According to DFT (r2SCAN), FeN [P6₃mc] has a pressure derivative of the highest zone-centre vibrational frequency of 3.26 cm⁻¹ per GPa, a Grüneisen parameter γ of the highest Γ-point mode of 0.92, a pressure-induced shift rate of the highest-frequency Raman peak of 4.90 cm⁻¹ per GPa, a γ_min for Γ-point modes with ω > 50 cm⁻¹ of -1.16 and a bulk modulus under hydrostatic pressure of 166 GPa.

According to r2SCAN+U, NiTi(BO₃)₂ [R3̄] has a pressure derivative of the highest zone-centre vibrational frequency of 4.26 cm⁻¹ per GPa, a Grüneisen parameter γ of the highest Γ-point mode of 0.61, a pressure-induced shift rate of the highest-frequency Raman peak of 4.26 cm⁻¹ per GPa, a γ_min for Γ-point modes with ω > 50 cm⁻¹ of -0.21, a bulk modulus under hydrostatic pressure of 175 GPa and a frequency of the highest optical mode at q = 0 neglecting LO–TO splitting of 1225 1/cm.